Computed values

- InGaZnO<sub>4</sub> quenched into the amorphous state at 3 K ps⁻¹, O atom (bonded to 1 In and 3 Zn; 3.36 Å from the defect) at an O vacancy (charge 0; the missing O was bonded to 1 Ga and 3 Zn; nearest metals Ga at 1.6 Å, Zn at 1.8 Å, Zn at 1.8 Å, Zn at 3.1 Å and Ga at 3.4 Å): r²SCAN (remark: such values missed their lab check; a learned potential made the glass) ¹⁷O NMR quadrupolar coupling parameter C_Q 3.06 MHz, electric field gradient asymmetry parameter 0.33